ZrTiSn (P-62m)
functional: r²SCAN
electronic density of states near the Fermi level (within about 0.4 eV): 0.689 states/eV per atom

MgPt2Pd8 (P-1), neutral Pd vacancy (site 4 of 4), 33-atom cell
functional: BEEF-vdW
electronic density of states near the Fermi level (within about 0.4 eV): 1.293 states/eV per atom

Ti4RuCoCu2(110) surface (P4mm, No. 99), 6.5 Å film
functional: r²SCAN
remark: doubtful
net spin moment: 0.09 μB per atom

AuGa, film, in (10-10) orientation,, about 10 Å thick, with Pb for the outermost Ga
functional: vdW-DF-cx
electron work function: 3.70 eV

Nb3S4 (P-3m1, No. 164)
functional: rVV10
electronic density of states near the Fermi level (within about 0.2 eV): 0.346 states/eV per atom

ZrRhAu(110) surface (I4mm, No. 107), 12.1 Å film
functional: r²SCAN
⟨dNN⟩: 2.678 Å
extent of the slab's atomic coordinates along the surface normal: 9.900 Å
separation of the closest pair of atoms: 2.579 Å

Ca3SnSe4 (Pm-3m, No. 221)
functional: HSE06
hole conductivity effective mass (directional harmonic mean): 0.033 m₀

ZrCd(001) surface (P4/nmm, No. 129), 8.9 Å film
functional: r²SCAN
surface formation energy: 2.29 J/m^2

NiCuAl2(110) surface (Fm-3m, No. 225), 6.2 Å film
functional: HSE06
remark: doubtful: it includes the strain energy of another functional's geometry
surface formation energy: 1.41 J/m^2

ZrPtPd2 (P4/mmm, No. 123), Hf on the Zr site, 1 in 8
functional: r²SCAN+SOC
remark: doubtful: the average over energy may be far from the value at the Fermi level itself, and can even change the other way
electronic density of states near the Fermi level (within about 0.4 eV): 0.439 states/eV per atom

Mg2ZrPt3 (P-3m1), neutral Mg vacancy (site 1 of 3), 36-atom cell, from the pure elements
functional: HSE06
remark: doubtful: it includes the strain energy of another functional's geometry
defect formation enthalpy ΔHf: 3.03 eV

Zr2Ti2Cr3N7 (R3m, No. 160), S on the N site (site 4 of 7), 14.3% S
functional: LDA
electronic density of states near the Fermi level (within about 0.4 eV): 0.523 states/eV per atom
spin polarization near EF: 13.27 %
net spin magnetisation per cell: 5.515 μB
largest local spin magnetic moment μ_spin: 2.164 μB

Y3AgAl3Ge2(10-10) surface (P-62m, No. 189), 18.1 Å film
functional: BLYP
theoretical electronic band gap: 0.00 eV

BaSc2ZrO6 (Pmn21), La substituting for Ba, 1 in 4
functional: MACE-MPA-0 (machine-learned potential)
substitution energy E_sub: -1.63 eV

LiCuAg2Cl4 (I-42m, No. 121)
functional: rSCAN
electron effective mass: 0.37 m₀

Mg2Pt5Sb (Pbam, No. 55)
functional: r²SCAN
lattice parameter a: 5.652 Å
lattice parameter b: 11.13 Å
lattice parameter c: 4.050 Å